{"formula": "zirconium arsenide ZrAs", "sg": "No. 225", "xc": "r2SCAN", "magnetic moment [μB per atom]": 0.0}
{"formula": "wurtzite LaN", "sg": "P63mc", "xc": "G0W0 with spin-orbit coupling", "calculated energy gap [eV]": 2.4}
{"formula": "Ta-Nb-Cu-Al compound TaNbCu2Al2", "sg": "No. 38", "xc": "r2SCAN", "volume [Å3/atom]": 14}
{"formula": "lithium lanthanum nickel germanide LiLa2Ni4Ge3", "sg": "No. 99", "xc": "r2SCAN", "volume [Å3/atom]": 17}